We ran PBEsol on HSE06 geometries on Al on Sn's site in rutile SnO2 in P42/mnm (charge 0, spin 1/2, about C2v symmetry, nucleus: Sn with 6 O at 2.07 to 2.10 Å, 3.67 Å from the atom with the most spin, mean of 2 alike) (remark: the isotropic part lacks core polarization) and found that its Fermi contact term of the ¹¹⁹Sn hyperfine interaction is 43.6 MHz and its anisotropic ¹¹⁹Sn hyperfine coupling constant b (A∥ = a + 2b) is -0.30 MHz.